First-principles data

SiBr₂ [Pnma, no. 62] by r2SCAN+D4 → formation energy -0.71 eV/atom
YBr3(ClO2)2 [C2/m] by r2SCAN+rVV10 → formation energy -0.81 eV/atom
TbSc₄S₅ [I4/m, no. 87] by DFT-PBEsol → Hubbard-I promotion energy of an f electron into empty conduction states 2.9 eV
LuMgPd₂ [P6₃/mmc, no. 194] by DFT (r2SCAN) → mass density 9.08 g/cm3, E_compound − E_competing phases 16 meV/atom, cohesive energy (E_coh) 4.38 eV/atom, total DOS at the Fermi energy 0.43 per eV per atom
SeO₂ [P4₁2₁2, no. 92] by hybrid DFT (HSE06) → calculated E_g (direct) 3.87 eV
NaLi₃N [P3̄m1, no. 164] by r2SCAN+rVV10 → mass density 1.33 g/cm3, cohesive energy (E_coh) 2.42 eV/atom, total DOS at the Fermi energy 0.142 per eV per atom
Pd₅ZnSe [P4/mmm, no. 123] by phonons alone in r2SCAN, at 300 K → r2SCAN electron mean free path at room temperature 12.1 nm
BaPd2Sb2 [P4/nmm] by DFT (r2SCAN) → magnetic moment 0.00 μ_B/atom
NbVO₅ [Pna2₁, no. 33] by DFT (r2SCAN) → formation energy -2.72 eV/atom
YbZn₂Ga₂ [I4/mmm, no. 139] by DFT (r2SCAN) → formation energy -0.46 eV/atom
Ag₂PdBr₆ [R3̄, no. 148] by r2SCAN+rVV10 → volume per atom 25.6 Å³ per atom
LiCuSbO₄ [P2/m, no. 10] by DFT (r2SCAN) → calculated E_gap 1.42 eV
CsWO₃(OH) [P2₁, no. 4] by DFT (r2SCAN) → formation energy -2.01 eV/atom
CsLa(SeO4)2 [P21/c] by r2SCAN, of the electrons alone, at long wavelengths → refractive index n 1.685, double refraction 0.125
LuHgIn [P6₃mc, no. 186] by DFT (r2SCAN) → room-temperature resistivity 25.2 μΩ cm
MgCuIn [P-62m] by r2SCAN, for the best-conducting or the mean polarisation → lowest plasmon energy (best-conducting or mean polarization) 12.11 eV